With harmonic transition-state theory on rev-vdW-DF2, we obtain for the reaction SiH3Br* → SiH3* + Br* on Sc/Si-terminated ScSi(010) (axes c < a < b) (remark: this method missed its lab check on barriers; the saddle has no imaginary mode on a rigid slab; it probably has a faster way to split; the saddle is mainly another motion than the bond's breaking) a log10 of the forward rate constant in s⁻¹ at 200 °C of 12.1, a log10 of the forward rate constant in s⁻¹ at 300 °C of 12.2, a log10 of the forward rate constant in s⁻¹ at 400 °C of 12.2, a log10 of the reverse rate constant in s⁻¹ at 300 °C, per site at unit coverages of 1.3 and a base-10 logarithm of the reactive sticking coefficient at 300 °C of 0.0. With DFT (r2SCAN), we obtain for Cl trapped at a vacancy in Au (Fm-3m) (Cl next to 12 Au, including the vacancy's formation, Cl taken from HCl with release of H2) (remark: not checked against measurements) a solution energy without ZPE correction of 1.94 eV and a solution energy E_sol including zero-point energy of 1.92 eV. Calculations on an O atom (bonded to 4 Zn; 2.62 Å from the defect) at interstitial H (charge -1; as H on metal; nearest metals Zn at 1.6 Å, In at 1.9 Å, Zn at 2.2 Å, Zn at 3.1 Å and In at 3.2 Å) in a-InZnO (In:Zn = 1:5) with DFT (r2SCAN) (remark: such values missed their lab check; a learned potential made the glass; usually not the lowest form at this charge; includes a lasting rearrangement of the glass; the sign means little, as η is near 1) yield a ¹⁷O quadrupole coupling constant (C_Q) of -2.42 MHz and an asymmetry parameter η of the electric field gradient tensor of 0.94. Calculations on tin at the coincidence-lattice interface between the (001) faces of Cu and TiN (one solute atom per 0.83 nm², matched at 13:9 surface cells, rotated by 33.7°, TiN strained by 1.5% and 1.5%) with DFT (r2SCAN) (remark: not checked against measurements; an idealized interface, with no sites tried inside the TiN) yield a solute free-surface segregation energy, TiN fracture surface vs bulk Cu substitutional site (negative if favourable) of 0.00 eV. With r2SCAN on r2SCAN+rVV10 geometries, we obtain for a Ta atom (in Cl4Ta; bonded to 4 Cl, and to 4 Al of the surface) of the adsorbed product of the step TaCl5 → TaCl4* + Cl* on Al(111) (clean surface) (coverage 0.91 per nm²) (remark: the product may have lower forms) an initial-state Bader charge of Ta (no core hole) of 0.83 e, a Bader charge on Ta in the core-hole state, including the charge of the hole of 0.25 e and a Bader electron gain ΔN of the adsorbate in response to core ionization (overestimates the transferred charge) of 1.39. With r2SCAN+rVV10, we obtain for polar orthorhombic (Pca21) ZrO2 with Ce on 12.5% of the cation sites ((111) film at +2% biaxial strain, one quasi-random Zr28Ce4O64 cell, uniform polarization reversal through the tetragonal structure) a VTS per cation of 35.45 Å³ and a theoretical bandgap (at the transition state) of 2.42 eV. With RPBE, we obtain for Ru at the coincidence boundary between Mo (110) and 3C-SiC (111) terminated by Si (one solute atom per 0.84 nm², matched at 6:5 surface cells, rotated by 19.5°, SiC strained by 2.3% and 0.2%) (remark: not checked against measurements; an idealized interface, with no sites tried inside the SiC) a solute binding energy at the most stable site relative to a substitutional site in bulk Mo, negative if bound of -0.68 eV. With hybrid DFT (HSE06), we obtain for the Hf_In–Fᵢ pair in monoclinic ZnGaInO₄ (P2/m, no. 10) (with its cations ordered, on the In site with 6 O neighbours at a mean 2.19 Å, net spin 1 μB at charge +1 and 0 μB at charge 0, in a metastable form at charge +1) (remark: from an extrapolated curve; such barriers missed their lab check, and real ones can be far lower) a classical hole capture barrier at charge 0 from the configuration coordinate diagram of 0.10 eV. With DFT (r2SCAN), we obtain for BP (F-43m) at 3.12% Si occupancy of the P site (1.3×10²¹ Si atoms per cm³) (periodic array of neutral dopants, at the undoped r2SCAN lattice, no spin-orbit coupling) (remark: the same calculation in HSE06 missed its lab check) a theoretical hole-induced band gap change in the pristine host (jellium model, equal carrier density) of 0.020 eV, a conductivity effective mass of the undoped host with an equal hole concentration in jellium of 0.417 m0 and an unscreened plasma energy of the undoped host at the same hole concentration with a jellium background of 2.11 eV. With TASK on r2SCAN+rVV10 geometries, we obtain for Cl_Se-substituted γ-InSe (R3m) at an Cl fraction of 2% on the Se site, 3.4×10²⁰ cm⁻³ (bulk layered crystal, periodic array of neutral dopants, site beside 3 In (in its layer's upper half, along z), at the undoped r2SCAN+rVV10 lattice, no spin-orbit coupling) (remark: the same calculation in HSE06 missed its lab check; the sampled k-points may miss some valleys) a blue shift of the absorption edge of the undoped host at the same electron concentration in jellium of 0.739 eV, an optical effective mass of the undoped host with the same number of electrons added in a jellium background of 0.361 m0 and an unscreened plasma energy ħω_p of the undoped host at the same electron density in jellium of 1.14 eV. Calculations on Ti on La's site in hexagonal La2O3 (P-3m1) (charge -1) with DFT (r2SCAN) (remark: such values missed their lab check; the ground state's spin is unsure) yield a ΔEB(O 1s) w.r.t. perfect bulk (initial-state approx., 1 atom, 3.9 Å from defect center) of -0.05 eV. Calculations on the Be_C–O_C pair in diamond (C) (charge 0, atom: Be with 3 C at 1.63 Å and 1 O at 1.68 Å, part of the defect) with PBEsol ΔSCF on r2SCAN geometries (remark: such values missed their lab check, which had only other elements; one k-point can split like atoms by about 0.3 eV) yield a ΔEB(Be 1s) relative to Be_C (q = -2) of 3.44 eV.